{"formula": "Sr7LaPt2", "sg": "R-3m", "xc": "r²SCAN, for the best-conducting or the mean polarisation", "remark": "above a zero of ε1 at 4.10 eV that is too damped to count", "first plasmon energy Ep (best-conducting or mean polarisation) [eV]": 7.31}
{"formula": "Hf₃ON₃", "sg": "Pm-3m", "xc": "r²SCAN, for the best-conducting or the mean polarisation", "first plasmon energy Ep (best-conducting or mean polarisation) [eV]": 1.95}
{"formula": "Y5As3", "sg": "P63/mcm", "xc": "r²SCAN, for the best-conducting or the mean polarisation", "remark": "above a zero of ε1 at 1.21 eV that is too damped to count", "first plasmon energy Ep (best-conducting or mean polarisation) [eV]": 15.46}
{"formula": "InSn₄Sb₇", "sg": "P3m1", "xc": "r²SCAN+rVV10, for the best-conducting or the mean polarisation", "remark": "above a zero of ε1 at 0.40 eV that is too damped to count", "first plasmon energy Ep (best-conducting or mean polarisation) [eV]": 14.59}
{"formula": "Y₃GeS₂", "sg": "Immm", "xc": "r²SCAN, for the best-conducting or the mean polarisation", "remark": "above a zero of ε1 at 1.33 eV that is too damped to count", "first plasmon energy Ep (best-conducting or mean polarisation) [eV]": 16.89}
{"formula": "Mg₂Zr₃N₅", "sg": "C2/m", "xc": "r²SCAN+rVV10, for the best-conducting or the mean polarisation", "first plasmon energy Ep (best-conducting or mean polarisation) [eV]": 1.71}
{"formula": "Ti₂Ta₂N₅", "sg": "C2/m", "xc": "r²SCAN, for the best-conducting or the mean polarisation", "remark": "above a zero of ε1 at 2.39 eV that is too damped to count", "first plasmon energy Ep (best-conducting or mean polarisation) [eV]": 15.55}
{"formula": "Mg₇Si₂B₁₀", "sg": "Pmn2₁", "xc": "r²SCAN, for the best-conducting or the mean polarisation", "remark": "above a zero of ε1 at 4.93 eV that is too damped to count", "first plasmon energy Ep (best-conducting or mean polarisation) [eV]": 18.89}
{"formula": "MgTi₄N₅", "sg": "I4/m", "xc": "r²SCAN, for the best-conducting or the mean polarisation", "first plasmon energy Ep (best-conducting or mean polarisation) [eV]": 2.26}
{"formula": "MgCuSn", "sg": "Pnma", "xc": "r²SCAN, for the best-conducting or the mean polarisation", "remark": "above a zero of ε1 at 1.81 eV that is too damped to count", "first plasmon energy Ep (best-conducting or mean polarisation) [eV]": 13.57}
{"formula": "K₇WMo₇O₂₄", "sg": "R3m", "xc": "r²SCAN, for the best-conducting or the mean polarisation", "first plasmon energy Ep (best-conducting or mean polarisation) [eV]": 2.09}
{"formula": "CaScO₂", "sg": "Fd-3m", "xc": "r²SCAN, for the best-conducting or the mean polarisation", "first plasmon energy Ep (best-conducting or mean polarisation) [eV]": 2.80}
{"formula": "Ba3Hg5", "sg": "P63/mcm", "xc": "r²SCAN, for the best-conducting or the mean polarisation", "first plasmon energy Ep (best-conducting or mean polarisation) [eV]": 6.46}
{"formula": "AgPd2Al5O8(OH)2", "sg": "P2/m", "xc": "r²SCAN, for the best-conducting or the mean polarisation", "remark": "above a zero of ε1 at 0.84 eV that is too damped to count", "first plasmon energy Ep (best-conducting or mean polarisation) [eV]": 2.17}
{"formula": "K2In2BiSb", "sg": "P4/nmm", "xc": "r²SCAN+rVV10, for the best-conducting or the mean polarisation", "remark": "above a zero of ε1 at 1.16 eV that is too damped to count", "first plasmon energy Ep (best-conducting or mean polarisation) [eV]": 10.19}
{"formula": "Li₃Hg", "sg": "Pm-3m", "xc": "r²SCAN, for the best-conducting or the mean polarisation", "first plasmon energy Ep (best-conducting or mean polarisation) [eV]": 4.50}
{"formula": "NaTlBi₄", "sg": "Pmmm", "xc": "r²SCAN, for the best-conducting or the mean polarisation", "first plasmon energy Ep (best-conducting or mean polarisation) [eV]": 11.88}
{"formula": "CaPtBi", "sg": "F-43m", "xc": "r²SCAN, for the best-conducting or the mean polarisation", "first plasmon energy Ep (best-conducting or mean polarisation) [eV]": 1.13}
{"formula": "Ge2S3", "sg": "P63/mmc", "xc": "r²SCAN, for the best-conducting or the mean polarisation", "first plasmon energy Ep (best-conducting or mean polarisation) [eV]": 1.34}
{"formula": "KW₂N₄", "sg": "Pmm2", "xc": "r²SCAN, for the best-conducting or the mean polarisation", "remark": "above a zero of ε1 at 0.26 eV that is too damped to count", "first plasmon energy Ep (best-conducting or mean polarisation) [eV]": 13.59}
{"formula": "Sr₂LaZnTe₂", "sg": "P-3m1", "case": "wavelength: 633, thickness: 10", "xc": "r²SCAN, for the best-conducting or the mean polarisation", "first plasmon energy Ep (best-conducting or mean polarisation) [eV]": 2.09}
{"formula": "CaAg", "sg": "Cmcm", "xc": "r²SCAN, for the best-conducting or the mean polarisation", "first plasmon energy Ep (best-conducting or mean polarisation) [eV]": 4.08}
{"formula": "ScTiN₂", "sg": "R-3m", "xc": "r²SCAN, for the best-conducting or the mean polarisation", "first plasmon energy Ep (best-conducting or mean polarisation) [eV]": 1.98}
{"formula": "Li3Mg2Si5", "sg": "P4/mmm", "xc": "r²SCAN, for the best-conducting or the mean polarisation", "first plasmon energy Ep (best-conducting or mean polarisation) [eV]": 15.64}